## Nb5TcNi2B6 (Cm), (101) surface, no spin
DFT (r2SCAN) results
γ_surf: 3.31 J/m²

## orthorhombic Nb8AuIn (Cmmm, no. 65)
DFT (r2SCAN) results
mean atomic volume: 18.3 Å³ per atom

## monoclinic Zr5Mo (1 0 -1) (C2/m, no. 12)
DFT (r2SCAN) results
E_vac − E_F: 3.00 eV

## NaZnAsS4 (I-4)
DFT (r2SCAN) results
ion-clamped dielectric constant (r²SCAN): 4.53